Computed values

compound	space group	system	method	lowest optical-branch frequency at the BZ center (negative for an imaginary mode) [cm^-1]
SrAl<sub>4</sub>	I4/mmm	+0.8% (100) biaxial strain	r2SCAN	68.88